## hafnium titanium niobium nitride (Hf3TiNb2N6) (space group C2/m)
RPBE results
remark: doubtful: it includes the strain energy of another functional's geometry
formation energy: -1.48 eV per atom

## titanium molybdenum nitride (TiMoN) (space group I-4m2), (100) facet, 6.4 Å thick
r2SCAN meta-GGA results
theoretical band gap: 0.00 eV

## CoPd (space group Pmmm), (110) surface, 8.5 Å film
r2SCAN meta-GGA results
work function: 4.91 eV

## r-BN (space group R3m), neutral O at an interstitial site, supercell of 50 atoms, under nitrogen-rich conditions
MACE-MPA-0 (machine-learned potential) results
remark: doubtful: it includes the strain energy of another functional's geometry
formation energy: 1.13 eV

## cadmium mercury sulfide (Cd5HgS6) (space group Cm)
GGA-PBE results
volume: 26.3 Å³ per atom

## palladium platinum germanide (Pd2Pt4Ge3) (space group Amm2), (010) facet, 11.6 Å thick
GGA-PBE results
remark: doubtful: it includes the strain energy of another functional's geometry
surface energy: 1.18 J/m²

## BaSrTi2O6 (space group Amm2)
MACE-MPA-0 (machine-learned potential) results
volume: 12.9 Å³ per atom

## Cs3BrI2(110) surface (space group P4/mmm), 9.4 Å thick
HSE06@PBE results
theoretical smallest direct gap: 4.488 eV